DFT results

* Ca₃MnZr₄F₂₄ (space group Pm3̄m, cubic): r2SCAN meta-GGA volume 18.9 Å³/atom